Simulation summary

| Crystal | System | Method | Remark | IR band intensity per simulation cell (electric field along the surface normal) [km/mol] |
|---|---|---|---|---|
| fully passivated Si(100)-2×1 with one NH2 on each dimer atom along one side of the row and one H on each along the other | band of the Si-H stretch of SiH bonded to three Si (2 modes per cell) at the reacting site after the step N-H* + MoO2Cl2 → N-MoO2Cl* + HCl, computational cell 1.2 nm² in area | DFT (PBEsol) | not checked against measurements; the product may have lower forms | 13 |
| α-cristobalite SiO2(101) surface with 4.9 NH2/nm² | band of the symmetric C-H stretch of CH3 bonded to N (2 modes per cell) at the reacting site after the step N-H* + Hf(NEtMe)4 → N-Hf(NEtMe)3* + HNEtMe, computational cell 1.6 nm² in area | rev-vdW-DF2 | not checked against measurements; one of several forms of this termination; the product may have lower forms | 130 |
| β-Si3N4(0001) with 6.0 NH2 and 6.0 NH per nm² | band of the Si-N stretch of NH2 bonded to Hf and Si (mixed with the motion of the slab's own bonds; one mode per cell) at the reacting site after the step N-H* + Hf(NMe2)4 → N-Hf(NMe2)3* + HNMe2, 1.5 nm² cell | rev-vdW-DF2 | not checked against measurements; the product may have lower forms | 48 |